Computed values

Within SevenNet-0 (machine-learned potential), ZrNiCuSi2 [I-4m2] is found to have a wavenumber of the lowest-lying optical phonon at the Brillouin zone centre (negative if imaginary) of 117.2 cm^-1.
Within SevenNet-l3i5 (machine-learned potential), Mn2OsSi [F-43m] is found to have a wavenumber of the lowest-lying optical phonon at the Brillouin zone centre (negative if imaginary) of -48.57 cm^-1.
Within PET-MAD-S 1.6 (machine-learned potential), Cd6ZnS3Te4 [#160] is found to have a wavenumber of the lowest-lying optical phonon at the Brillouin zone centre (negative if imaginary) of 14.62 cm^-1.
Within HSE06, Ti6Ge2Si [#189] is found to have a wavenumber of the lowest-lying optical phonon at the Brillouin zone centre (negative if imaginary) of 146.6 cm^-1.